{"formula": "MgCuBi", "sg": "F-43m", "case": "on the lattice of MgNiBi", "xc": "DFT (r2SCAN)", "density of states within about 0.2 eV of the Fermi level [states/eV per atom]": 0.140}
{"formula": "1T-FeCl2", "sg": "P-3m1", "case": "-2% biaxial strain in the (0001) plane", "xc": "rev-vdW-DF2", "density of states within about 0.2 eV of the Fermi level [states/eV per atom]": 0.737, "mean Fermi velocity [10⁵ m/s]": 1.630, "spin polarisation near the Fermi level [%]": -100, "largest spin moment on one atom [μB]": 3.486, "energy relative to the unstrained cell [meV/atom]": 5.103, "mean in-plane stress, positive in tension [GPa]": -1.929, "measured": "unstrained FeCl2 (hexagonal, R-3m): ordered moment = 4.4 μB (for Fe, neutron diffraction)"}
{"formula": "SnGeSe4", "sg": "P2/m", "case": "under uniaxial strain of +2% in the [001] direction", "xc": "LDA (VWN)", "remark": "doubtful", "density of states within about 0.2 eV of the Fermi level [states/eV per atom]": 0.205}
{"formula": "In3Al", "sg": "P4/mmm", "xc": "DFT-PBEsol", "density of states within about 0.2 eV of the Fermi level [states/eV per atom]": 0.479, "mean Fermi velocity [10⁵ m/s]": 9.865}
{"formula": "VMoN2", "sg": "P-3m1", "case": "-1.5% (0001) biaxial strain", "xc": "WC", "density of states within about 0.2 eV of the Fermi level [states/eV per atom]": 0.451, "mean Fermi velocity [10⁵ m/s]": 5.192, "energy relative to the unstrained cell [meV/atom]": 10.01, "mean in-plane stress, positive in tension [GPa]": -11.70}
{"formula": "CuSn3O4", "sg": "P4mm", "xc": "DFT (LDA)", "density of states within about 0.2 eV of the Fermi level [states/eV per atom]": 0.217}
{"formula": "AuInSeTe", "sg": "R3m", "xc": "BLYP", "density of states within about 0.2 eV of the Fermi level [states/eV per atom]": 0.186, "mean Fermi velocity [10⁵ m/s]": 2.865}
{"formula": "Ru2NiAl", "sg": "Fm-3m", "case": "at 4 GPa", "xc": "DFT-PBEsol", "density of states within about 0.2 eV of the Fermi level [states/eV per atom]": 1.107, "mean Fermi velocity [10⁵ m/s]": 2.815}
{"formula": "PtCu6", "sg": "R-3m", "xc": "r2SCAN+rVV10", "density of states within about 0.2 eV of the Fermi level [states/eV per atom]": 0.314}
{"formula": "Fe4CoNi2", "sg": "R-3m", "xc": "SCAN", "density of states within about 0.2 eV of the Fermi level [states/eV per atom]": 0.816, "spin polarisation near the Fermi level [%]": -65.97, "largest spin moment on one atom [μB]": 3.005}
{"formula": "CoRh4Al5", "sg": "P4/m", "xc": "BLYP", "density of states within about 0.2 eV of the Fermi level [states/eV per atom]": 0.305}
{"formula": "Pd6SiGe2", "sg": "P3", "case": "ε_biax = +2.4% in the (0001) plane, all other strains zero", "xc": "DFT-PBE", "density of states within about 0.2 eV of the Fermi level [states/eV per atom]": 0.251, "mean in-plane stress, positive in tension [GPa]": 8.226}
{"formula": "epsilon-TaN", "sg": "P-62m", "case": "-1% (0001) biaxial strain", "xc": "DFT-PBEsol", "density of states within about 0.2 eV of the Fermi level [states/eV per atom]": 0.095, "energy relative to the unstrained cell [meV/atom]": 5.353, "mean in-plane stress, positive in tension [GPa]": -7.169}
{"formula": "AlGa3P2Sb2", "sg": "Cm", "xc": "WC", "density of states within about 0.2 eV of the Fermi level [states/eV per atom]": 0.320}
{"formula": "GeHfCSn", "sg": "P3m1", "xc": "rev-vdW-DF2", "density of states within about 0.2 eV of the Fermi level [states/eV per atom]": 0.571}
{"formula": "L12 PtNi3", "xc": "DFT (r2SCAN)", "density of states within about 0.2 eV of the Fermi level [states/eV per atom]": 1.265, "mean Fermi velocity [10⁵ m/s]": 2.882, "spin polarisation near the Fermi level [%]": -75.21, "largest spin moment on one atom [μB]": 0.872}
{"formula": "Nb2CN", "sg": "R-3m", "case": "ε_biax = +1.5% in the (10-10) plane, all other strains zero", "xc": "DFT-PBE", "density of states within about 0.2 eV of the Fermi level [states/eV per atom]": 0.315, "mean Fermi velocity [10⁵ m/s]": 7.092}
{"formula": "SnCuO2", "sg": "P4mm", "xc": "DFT (r2SCAN)", "density of states within about 0.2 eV of the Fermi level [states/eV per atom]": 0.310, "mean Fermi velocity [10⁵ m/s]": 4.209}
{"formula": "HfTi4N5", "sg": "Immm", "xc": "DFT-PBEsol", "density of states within about 0.2 eV of the Fermi level [states/eV per atom]": 0.412}
{"formula": "Nb3S4Se2", "case": "two-dimensional crystal", "xc": "DFT-PBE", "density of states within about 0.2 eV of the Fermi level [states/eV per atom]": 0.779}
{"formula": "ZrTiSi2", "sg": "P2_1/m", "case": "+2% (100) biaxial strain", "xc": "DFT-PBE", "density of states within about 0.2 eV of the Fermi level [states/eV per atom]": 0.306, "energy relative to the unstrained cell [meV/atom]": 11.79, "mean in-plane stress, positive in tension [GPa]": 5.475}
{"formula": "hcp Re", "sg": "P6_3/mmc", "case": "+0.75% (0001) biaxial strain", "xc": "DFT (LDA)", "density of states within about 0.2 eV of the Fermi level [states/eV per atom]": 0.811, "energy relative to the unstrained cell [meV/atom]": 3.592, "mean in-plane stress, positive in tension [GPa]": 5.671}
{"formula": "B2NSb", "sg": "P-6m2", "case": "same cell size and shape as B2NAs", "xc": "rev-vdW-DF2", "density of states within about 0.2 eV of the Fermi level [states/eV per atom]": 0.088}
{"formula": "NiPd2Zn", "sg": "P4/mmm", "case": "same cell size and shape as NiCu2Zn", "xc": "DFT (r2SCAN)", "density of states within about 0.2 eV of the Fermi level [states/eV per atom]": 0.634, "mean Fermi velocity [10⁵ m/s]": 4.323, "spin polarisation near the Fermi level [%]": -35.60, "largest spin moment on one atom [μB]": 0.608}